DFT results

silanol-terminated SiO2 (α-cristobalite, (101) face) with 4.9 single ≡Si–OH sites per nm², O atom (bonded to C and Zr; accepting an H bond from O; one of 4 alike) of intact adsorbed Zr(OEt)4, surface coverage 0.61 nm⁻² / r2SCAN+rVV10 / bond length O-C: 1.43 Å / bond length O-Zr: 2.00 Å / hydrogen-bond length from H to its acceptor (accepted from O): 1.75 Å / height above the adsorbate-free surface's top heavy atom: 1.3 Å